Simulation summary

r²SCAN+rVV10 run on hydroxylated α-cristobalite SiO2(101) (single silanols, 4.9 OH/nm²), band of the wag of CH2 bonded to C and Zn (mixed with the rock of CH3 bonded to C; one mode per cell) at the reacting site after the step O-SiMe3* + ZnEt2 → O-ZnEt* + SiMe3Et (earlier: SiMe3(NMe2) binds at O-H and loses NMe2 as HNMe2), in-plane cell area of 1.6 nm² (remark: not checked against measurements; the product may have lower forms) finished: IR intensity per cell with the field normal to the surface = 0.1 km/mol